amorphous HfO2 with a surface fluorine density of 6.7 nm⁻², surface Hf atom (bonded to 3 O and 4 F, and to O of the adsorbate; 2.7 Å below the adsorbate-free surface's top heavy atom) beside intact adsorbed N2O, surface coverage 0.84 nm⁻² by PBEsol ΔSCF on r2SCAN+rVV10 geometries (remark: its lab check passed, but had no case like this; one small patch, and a learned potential made the glass; the surface is metastable, as it has a lower form; its calibration, in a metal, may not carry over; less sure for a transition metal in a compound) => binding energy E_b of the hafnium 4f7/2 level with respect to the vacuum level of the surface without adsorbates (calibrated to one measured line) 22.44 eV